1. Sc₅Sb₄Te (Immm): r²SCAN+rVV10 equilibrium crystal shape (ECS) elongation 1.01, Wulff shape flatness 1.003, weighted surface energy of the Wulff shape 0.70 J m⁻², E_f of a 5 nm nanoparticle -1.033 eV/atom, ECS sphericity 0.82
2. ZrNb₂Al₄ (I4/mmm): r2SCAN meta-GGA equilibrium crystal shape (ECS) elongation 1, Wulff shape flatness 1.08, percentage of total facet area from the dominant form in the equilibrium morphology 28 %, weighted surface energy of the Wulff shape 2.08 J m⁻², E_f of a 5 nm nanoparticle -0.187 eV/atom, ECS sphericity 0.97